DFT results

| Crystal | Space group | Functional | Result |
|---|---|---|---|
| Th2CeK3Se6 | C2/m | r2SCAN+rVV10 | DOS at the Fermi level (SOC included) 0.70 per eV per atom |
| Al2IrTi3C | Fd-3m | r2SCAN meta-GGA | DOS at the Fermi level (SOC included) 0.69 per eV per atom; E_coh (SOC) 5.93 eV per atom |
| PtMn2Ta | P4/mmm | r2SCAN meta-GGA | DOS at the Fermi level (SOC included) 0.48 per eV per atom; E_coh (SOC) 5.16 eV per atom |
| MgNi4Bi | F-43m | r2SCAN meta-GGA | DOS at the Fermi level (SOC included) 0.82 per eV per atom |
| Al4Ac3Si6 | P-3m1 | r2SCAN meta-GGA | DOS at the Fermi level (SOC included) 0.33 per eV per atom |
| Ni2Pd5Pt2 | C2/m | r2SCAN meta-GGA | DOS at the Fermi level (SOC included) 1.11 per eV per atom |
| La2AgAu3Si4 | P-4m2 | r2SCAN meta-GGA | DOS at the Fermi level (SOC included) 0.29 per eV per atom |
| GaPdHf | P-62m | r2SCAN meta-GGA | DOS at the Fermi level (SOC included) 0.25 per eV per atom |
| Sc3CuAu2Zn3 | P-62m | r2SCAN meta-GGA | DOS at the Fermi level (SOC included) 0.55 per eV per atom |
| HgEuCsTe3 | Cmcm | r2SCAN+rVV10 | DOS at the Fermi level (SOC included) 0.65 per eV per atom |
| Bi2IrMg8 | C2/m | r2SCAN meta-GGA | DOS at the Fermi level (SOC included) 0.33 per eV per atom |
| Mo4Hf | C2/m | r2SCAN meta-GGA | DOS at the Fermi level (SOC included) 0.54 per eV per atom |
| BaPt5Au7 | Imm2 | r2SCAN meta-GGA | DOS at the Fermi level (SOC included) 0.49 per eV per atom |
| InZnAu4Mg2 | R-3m | r2SCAN meta-GGA | DOS at the Fermi level (SOC included) 0.27 per eV per atom |
| Os3Tb2Si5 | P4/mnc | r2SCAN meta-GGA | DOS at the Fermi level (SOC included) 0.29 per eV per atom |
| MgNb4Pt5 | P4/mmm | r2SCAN meta-GGA | DOS at the Fermi level (SOC included) 0.42 per eV per atom; E_coh (SOC) 6.02 eV per atom |